- BaO₆RhTa (P312), (11-20) facet, t_film = 7.9 Å: DFT (LDA) (remark: doubtful: it includes the strain energy of another functional's geometry) surface formation energy 0.90 J m-2
- Ga₂Ir₂La (P4/nmm): DFT-PBEsol density of states within about 0.4 eV of the Fermi energy 0.516 states/eV per atom
- Cl₄LiTl (C2/m): rVV10 mean atomic volume 24.2 Å³ per atom
- Sc5Hf3N8 (R-3m), S substituting for N (next to 3 Hf and 3 Sc), 1 in 16: MACE-MPA-0 (machine-learned potential) energy of substitution 2.33 eV
- AcBr₂I (Cmcm): DFT-r2SCAN formation enthalpy -2.35 eV/atom
- SrCo2GeP (I4mm), Zn substituting for Ge, 1 in 5: BEEF-vdW (remark: doubtful: it includes the strain energy of another functional's geometry) energy of substitution 0.66 eV
- anatase-type SnO2 (I41/amd), neutral O interstitial, 30-atom cell, Sn-rich: SevenNet-0 (machine-learned potential) defect formation energy 4.46 eV
- In3Al2PSb4 (R3m), (11-20) surface, 6.6 Å film: DFT-HSE06 electron affinity (EA) 4.41 eV
- CrMn3Te8 (R-3m), sheet, 1 layer: DFT-HSE06 workfunction 5.09 eV
- Ca₂GeRhSn (C2/m), neutral vacant Ca site (VCa) (6-fold site), 30-atom host supercell, chemical potentials taken from the elemental phases: MACE-MPA-0 (machine-learned potential) defect formation energy 2.22 eV
- Zr8NO2, (10-10) film, about 12 Å thick (on the ordered crystal's own axes), with C for the outermost O: DFT-PBEsol workfunction 3.65 eV
- ordered K₀.₅Rb₀.₅UO₃ (Fm-3m): DFT-PBEsol polycrystalline longitudinal sound velocity 5.699 km s⁻¹, v_t (polycrystal) 3.120 km s⁻¹, Debye temperature derived from elastic moduli 412.1 K
- Hf₃S₂SeTe₃ (R3), 2D sheet, 2-layer: HSEsol electron affinity (EA) 4.68 eV
- Fe2RhPd (P4/mmm): DFT-r2SCAN density of states within about 0.4 eV of the Fermi energy 0.554 states/eV per atom, largest on-site spin moment 3.177 Bohr magnetons
- FeMg₆O₈V (P4/mmm), neutral vacant O site (Va_O) (next to 1 Fe, 4 Mg and 1 V), supercell of 32 atoms: DFT-r2SCAN mean radial shift ⟨Δr⟩ of the defect's first neighbours (negative if inward) -0.046 Å, maximum change in position of a host atom 0.214 Å
- BiOsSe (P2₁/c): HISS calculated band gap E_g 1.70 eV